scandium copper tin sulfide (ScCuSnS3) (space group Cmc21), (110) slab, film 3.6 angstroms in thickness
functional: HSE12
ionization potential: 5.77 eV

Th2S2SeH2, substitutional cerium impurity at the thorium site in a sheet, 25% Ce doping
functional: rev-vdW-DF2+U
remark: doubtful
ionization potential: 7.35 eV

Sn3S4Se2 (space group R3), freestanding sheet, 3 ML
functional: r2SCAN+D3(BJ)
remark: doubtful
ionization potential: 6.29 eV

ferberite (iron tungstate), (001) slab, film 7.4 angstroms in thickness
functional: r2SCAN+rVV10
ionization potential: 5.63 eV